DFT results

| Formula | Space group | Case | Functional | Result |
|---|---|---|---|---|
| HfMnGe | Pnma | - | DFT (r2SCAN) | transmittance of daylight through a film 10 nm thick 24 %; plasmonic quality −ε1/ε2 at 633 nm 0.00; reflectance at 633 nm 50 %; contrast of the reflectance between polarisations at 633 nm 8 points; mean ε2 of the transitions between bands from 800 to 2500 nm 32.9; mean absorption of a small sphere in water from 700 to 1350 nm 4.7 μm² per μm³ |
| Cu2MgSnTe4 | I-42m | temperature: 300, carriers: electrons, doping: 19 | DFT (r2SCAN) | mobility of electrons at 300 K by AMSET along the second-best axis 728 cm²/(V s); share of polar phonons in the pure crystal's scattering of electrons at 300 K 90 %; rate at which polar phonons scatter electrons in the pure crystal at 300 K 9.4 per ps; mobility with 10¹⁹ electrons per cm³ at 300 K by AMSET 290 cm²/(V s); conductivity with 10¹⁹ electrons per cm³ at 300 K by AMSET 465 S/cm; peak power factor with electrons at 300 K by AMSET along the best axis 17.7 μW/(cm K²) |